Calculated properties

r-BN (R3m), sheet, 3 layers; rev-vdW-DF2 (remark: doubtful); electron affinity 1.5 eV; vs experiment: BN (cubic, F-43m): electron affinity = -0.3 eV
IK, thin film exposing the (001) face, ≈11-Å-thick layer; optB88-vdW; electron affinity 1.4 eV
In3SSe2, 2D form; DFT-PBEsol (remark: doubtful); electron affinity 4.6 eV
InBP2 (R3m), (11-20) surface, 3.6 Å film; optB86b-vdW; electron affinity 4.3 eV
AlAuSe2 (Pmn21), 2D form, number of layers: 2; DFT (LDA); electron affinity 4.5 eV
cotunnite-type BaH2(100) surface, 9.9 Å thick film; DFT-r2SCAN; electron affinity 1.7 eV
Hg2Te3Zn(010) surface (Imm2), 6.9 Å thick film; PBE+D3; electron affinity 3.5 eV
ILi, thin film exposing the (001) face, ~15 Å thick, outermost Li replaced by Na; DFT-PBEsol; electron affinity 1.5 eV
AsBiSe2Te (R3m), 2D form, number of layers: 2; DFT (LDA) (remark: doubtful); electron affinity 5.3 eV
Al3As2P(11-20) surface (P3m1), 5.9 Å thick film; vdW-DF-cx; electron affinity 5.0 eV
MoSe4W, 2D form; DFT-PBE; electron affinity 3.7 eV
BiTe2Tl(10-10) surface (R-3m), 6.6 Å thick film; HSE03 (remark: doubtful: the step to a band edge, which was taken from another method's bands, may not hold here); electron affinity 4.3 eV
S4Se2Sn3, 2D form; PBE0@PBE; electron affinity 4.7 eV
Ga6SSe5, As-on-Se substitution (As_Se) (site 5 of 5) in a sheet, 1 in every 15 substituted; PBE+D3(BJ) (remark: doubtful); electron affinity 5.2 eV
AsBrZn2(11-20) surface (R3m), 4.1 Å thick film; PBEsol+D3(BJ); electron affinity 3.0 eV
InTe (R3m), 2D form, 1L; r2SCAN+D3(BJ); electron affinity 3.7 eV